Calculated properties

CdZn₃S₂Te₂ (#35), +1.5% [001] uniaxial strain, lateral dimensions fixed; r²SCAN; computed bandgap energy 1.12 eV
In3Li5O4 (C2/m), at 5 GPa; PBEsol; computed bandgap energy 0.00 eV
YBiTe₃ (#160), +1.6% (0001) biaxial strain; HSE06@PBE; computed bandgap energy 1.12 eV
cotunnite HfO2 (Pnma), at 4.5 GPa; PBE; computed bandgap energy 3.37 eV; vs experimental value: HfO2 (phase not stated) at ambient pressure: band gap 5.65 eV (indirect)
CsRbGe₂I₆ (#123); HSE06@PBE; computed bandgap energy 0.69 eV
ReRu₄Ir₃ (#156), -2% (112̄0) biaxial strain; PBEsol; computed bandgap energy 0.00 eV
Zn3PAs (Cmme), at 4 GPa; optB88-vdW; computed bandgap energy 0.00 eV
H₂Sb₂HfO₆ (#164), 1.5 GPa; HSE06@PBE; computed bandgap energy 4.82 eV